First-principles data

r2SCAN with HSE06 band edges run on spinel zinc gallium oxide (#227), Mg-on-Ga substitution, in the growth environment that most promotes this defect (remark: further charges may be stable) finished: midgap formation energy = 0.62 eV
r2SCAN with HSE06 band edges run on polar orthorhombic hafnium dioxide (#29), Zr-on-Hf substitution, in the growth environment that most promotes this defect (remark: further charges may be stable) finished: midgap formation energy = 0.06 eV
r2SCAN with HSE06 band edges run on rhombohedral YOF (R-3m), O on F's site, in the growth that favours it most finished: midgap formation energy = -0.46 eV
r2SCAN with HSE06 band edges run on RbZnBe3F9 (#188), interstitial Be, in the growth environment that most promotes this defect (remark: further charges may be stable) finished: midgap formation energy = 1.50 eV
r2SCAN with HSE06 band edges run on Ca2SnO4 (dicalcium stannate) (#74), La-on-Ca substitution, Wyckoff site 4e at 0, 0.25, 0.61, growth conditions giving the lowest defect formation energy finished: midgap formation energy = -0.60 eV
r2SCAN with HSE06 band edges run on Ca2BiGaO6 (P21/c), W on Bi's site, in equilibrium with the phases into which the crystal would decompose (remark: further charges may be stable) finished: midgap formation energy = -0.45 eV
r2SCAN with HSE06 band edges run on Ba2Si3O8 (P21), As on Si's site, site 2a at 0.15 0.02 0.39, in the growth that favours it most finished: midgap formation energy = 1.05 eV
r2SCAN with HSE06 band edges run on LaZnSbO (#129), Ho-on-La substitution, in the growth environment that most promotes this defect finished: midgap formation energy = 0.25 eV
r2SCAN with HSE06 band edges run on HfSnSi2O7 (#5), Nb-on-Hf substitution, in the growth environment that most promotes this defect finished: midgap formation energy = 0.54 eV
r2SCAN+rVV10 with HSE06 band edges run on ZnBeTe2 (#31), Ho-on-Zn substitution, in the growth environment that most promotes this defect finished: midgap formation energy = 2.35 eV
r2SCAN with HSE06 band edges run on Y3InO6 (#148), Gd-on-Y substitution, in the growth environment that most promotes this defect (remark: further charges may be stable) finished: midgap formation energy = 0.07 eV
r2SCAN with HSE06 band edges run on Ba2LaSbO6 (#148), Ba on the La site, in the growth environment that most promotes this defect finished: midgap formation energy = -0.72 eV
r2SCAN with HSE06 band edges run on walstromite (BaCa2Si3O9), Co-on-Ca substitution, Wyckoff 2i, x = 0.27, y = 0.22, z = 0.49, growth conditions giving the defect its lowest formation energy finished: midgap formation energy = 0.87 eV
r2SCAN with HSE06 band edges run on LiBa2ReN4 (#11), O-on-N substitution, Wyckoff site 2e at 0.37, 0.25, 0.03, growth conditions giving the lowest defect formation energy (remark: further charges may be stable) finished: midgap formation energy = -0.17 eV
r2SCAN+rVV10 with HSE06 band edges run on V2O3(SeO3)2 (#14), Nb-on-vanadium substitution, Wyckoff site 4e at 0.39, 0.13, 0.63, growth conditions giving the lowest defect formation energy finished: midgap formation energy = 0.40 eV
r2SCAN with HSE06 band edges run on weberite-type Y3TaO7 (#20), Ta on the Y site, 8c site (0.23, 0.27, 0.26), most favorable growth conditions for this defect (remark: further charges may be stable) finished: midgap formation energy = -1.38 eV
r2SCAN with HSE06 band edges run on W2O3(PO4)2 (Pnma), Ta on W's site, site 4c at 0.2 0.25 0.6, in the growth that favours it most finished: midgap formation energy = 2.05 eV
r2SCAN with HSE06 band edges run on BaSr2O3 (#71), La-on-Ba substitution, in the growth environment that most promotes this defect (remark: further charges may be stable) finished: midgap formation energy = -1.42 eV
r2SCAN+rVV10 with HSE06 band edges run on AgIn2AsS2 (#119), Mn-on-In substitution, in the growth environment that most promotes this defect finished: midgap formation energy = 1.04 eV
r2SCAN with HSE06 band edges run on Sc11Nb3O24 (#1), Cl-on-O substitution, Wyckoff site 1a, (x, y, z) = (0.4, 0.37, 0.58), atomic chemical potentials minimizing the defect formation energy (remark: further charges may be stable) finished: midgap formation energy = 0.57 eV
r2SCAN with HSE06 band edges run on Nb2MoO8 (P1), W on Nb's site, site 1a at 0 0 0, in the growth that favours it most (remark: further charges may be stable) finished: midgap formation energy = -0.62 eV
r2SCAN with HSE06 band edges run on Li5TaO5 (#12), Ti-on-Ta substitution, in the growth environment that most promotes this defect finished: midgap formation energy = -0.20 eV
r2SCAN with HSE06 band edges run on WSb2O6 (#2), W on the Sb site, Wyckoff 2i, x = 0.38, y = 0.92, z = 0.33, growth conditions giving the defect its lowest formation energy (remark: further charges may be stable) finished: midgap formation energy = -0.07 eV
r2SCAN+rVV10 with HSE06 band edges run on α-germanium monoselenide (#62), N-on-Se substitution, in the growth environment that most promotes this defect finished: midgap formation energy = 1.94 eV